Simulation summary

adsorbate-free Ta (110) facet, As atom (bonded to 4 Ta of the surface) of reacted AsH3 (split into As (on Ta) and 3 × H (on Ta)), coverage 0.81 per nm² by r2SCAN on r2SCAN+rVV10 geometries (remark: other products may be lower) -> Bader charge of As (ground state) -0.95 e, Bader charge of As (with the core hole, counting its charge) -0.97 e, adsorbate's gain of Bader electrons with the core hole (which overstates the charge transfer) 1.02
zinc-blende GaAs (F-43m), As on Ga's site next to Zn on Ga's site, charge -1 by r2SCAN -> Bader charge of As (one atom 4.4 Å from the defect's centre) -0.57 e, Bader charge of Ga (mean over 2 atoms 5.2 Å from the defect's centre) 0.66 e, Bader charge of Ga (mean over 2 atoms 5.3 Å from the defect's centre) 0.66 e, Bader charge of Ga (one atom 6.0 Å from the defect's centre) 0.66 e
CuAu-type In0.5Ga0.5As, nearest-neighbor S_As–Zn_Ga pair, In and Ga in alternate (001) planes (the real alloy is mostly random), charge 0 by r2SCAN -> Bader charge of As (mean over 2 atoms 3.1 Å from the defect's centre) -0.70 e, Bader charge of Ga (one atom 3.2 Å from the defect's centre) 0.77 e, Bader charge of As (one atom 3.2 Å from the defect's centre) -0.71 e, Bader charge of In (mean over 2 atoms 3.3 Å from the defect's centre) 0.80 e, Bader charge of As (mean over 2 atoms 4.2 Å from the defect's centre) -0.69 e, Bader charge of As (mean over 2 atoms 4.3 Å from the defect's centre) -0.69 e